Computed values

- Pca2_1 HfO2 (011) slab in vacuum (8 cation layers), 1 by 2 cell, polar axis c, positive face gains 3 F⁻ and negative face has as many O swapped out for F per 74 Å² cell: r²SCAN on r²SCAN+rVV10 geometries (remark: not checked against measurements; includes the effect of the field from its faces' net charge; it may have no barrier to the lower form; only metastable) slab excess energy over the bulk crystal and isolated HF and H2O at 0 K, divided by the combined area of both faces 0.789 J/m2, E − E_ref (ref.: bulk monoclinic P21/c with isolated HF and H2O at 0 K) 290.4 meV per cation
- freestanding (011)-oriented nonpolar Pbcn ZrO2 thin film with a thickness of 3 cation layers, Miller indices referred to a 5.0 × 5.6 × 5.2 Å cell, clean surface: PBEsol in Quantum ESPRESSO on r²SCAN+rVV10 geometries (remark: not checked against measurements; the Pbcn crystal isn't quite a minimum; the film left that phase as it relaxed, and what it became depends on the search) surface excess energy per unit area relative to the parent crystal, averaged over both sides 1.300 J/m2